Calculated properties

Within SCAN+rVV10, monoclinic MgCu3S2TeSe (space group Pm, #6) is found to have a DOS within ~0.2 eV of EF of 0.708 states/eV per atom. tetragonal Sr2ZrAu3Sb4 (space group P-4m2, #115) (with the lattice vectors of Sr2ZrPd3Sb4) was studied in HISS, where its DOS within ~0.2 eV of EF equals 0.381 states/eV per atom. orthorhombic Au6AgAl2 (space group Fmmm, #69) was studied in HSE12s, where its DOS within ~0.2 eV of EF equals 0.216 states/eV per atom. Within OFR2, tetragonal Ca2CrO4 (space group I4/mmm, #139) is found to have a DOS within ~0.2 eV of EF of 0.360 states/eV per atom, a spin polarisation near the Fermi level of 99.45 % and a maximum local spin moment of 1.833 Bohr magnetons. Within TM, chromium gallium carbide MAX phase (+3% uniaxial deformation along [0001], cell otherwise fixed) is found to have a DOS within ~0.2 eV of EF of 0.811 states/eV per atom, an E(ε) − E(0) of 10.76 meV per atom and a σ (uniaxial, tension positive) of 9.851 GPa. monoclinic Au2Ag3 (space group P2/m, #10) was studied in DFT (LDA) (remark: doubtful: the k-mesh, or the interpolation on it, may be too coarse), where its DOS within ~0.2 eV of EF equals 0.236 states/eV per atom. Within DFT-PBEsol, tetragonal CrPt6Mn (space group P4/mmm, #123) is found to have a DOS within ~0.2 eV of EF of 1.132 states/eV per atom, a spin polarisation near the Fermi level of 50.40 %, a maximum local spin moment of 3.714 Bohr magnetons, a MCA energy (positive for easy-axis anisotropy) of 0.024 meV per atom, a Ku of 0.263 MJ/m³ and an atomic orbital magnetic moment (most magnetic element) of 0.058 Bohr magnetons. CsCl-type cobalt monosilicide (ε_biax = -1.5% in the (001) plane) was studied in r²SCAN+rVV10, where its DOS within ~0.2 eV of EF equals 0.469 states/eV per atom, its average vF equals 2.812 10⁵ m/s, its spin polarisation near the Fermi level equals -59.18 %, its maximum local spin moment equals 0.885 Bohr magnetons and its mean in-plane normal stress in the tension-positive convention equals -3.628 GPa. UCo4Sn (space group F-43m) (+0.5% uniaxial strain along [111]) was studied in HISS, where its DOS within ~0.2 eV of EF equals 0.471 states/eV per atom, its E(ε) − E(0) equals 0.242 meV per atom and its σ (uniaxial, tension positive) equals 1.195 GPa. monoclinic Ca2Au2Cu3 (space group C2/m, #12) was studied in DFT (r2SCAN), where its DOS within ~0.2 eV of EF equals 0.286 states/eV per atom. Within DFT-PBEsol, WRh4Al3 (space group I4/mmm) is found to have a DOS within ~0.2 eV of EF of 0.877 states/eV per atom. Within WC, Y3PBi2 (space group P-3m1) is found to have a DOS within ~0.2 eV of EF of 0.210 states/eV per atom. monoclinic Ag2CuIn2 (space group C2/m, #12) (ε_biax = +1.5% in the (010) plane) was studied in DFT (r2SCAN), where its DOS within ~0.2 eV of EF equals 0.285 states/eV per atom, its E(ε) − E(0) equals 2.914 meV per atom and its mean in-plane normal stress in the tension-positive convention equals 1.651 GPa. Within r²SCAN+rVV10, TaS2 (space group R-3m) is found to have a DOS within ~0.2 eV of EF of 0.502 states/eV per atom and an average vF of 5.335 10⁵ m/s. Within WC, orthorhombic ordered Ti2NiSi1.5Ge0.5 (space group Amm2, #38) is found to have a DOS within ~0.2 eV of EF of 0.600 states/eV per atom. cubic W6NiGa (space group Pm-3, #200) (+3.6% equibiaxial strain in (110), other strain components zero) was studied in DFT (r2SCAN), where its DOS within ~0.2 eV of EF equals 0.592 states/eV per atom, its E(ε) − E(0) equals 71.39 meV per atom and its mean in-plane normal stress in the tension-positive convention equals 19.46 GPa.